Computed values

Compound; System; Theory; Remark; e²qQ/h for ⁶⁹Ga [MHz]; Voronoi spin population of the atom [electrons]
gallium nitride (GaN); (Mg_Ga + Mn_Ga) complex, charge -1, spin 2, about Cs symmetry, nucleus: Ga with 4 N at 1.92 to 1.96 Å, 3.18 Å from the atom with the most spin, mean of 2 alike; r2SCAN on HSE06 geometries; -; -6.74; 0.016
beta-gallium oxide; (Sn_Ga + O_i) complex, charge 0, spin 1/2, on the Ga site with 6 O at a mean 2.00 Å, about C1 symmetry, nucleus: Ga with 6 O at 1.93 to 2.10 Å, 2.77 Å from the atom with the most spin; r2SCAN on HSE06 geometries; this charge is never the stable one; 15.0; -0.003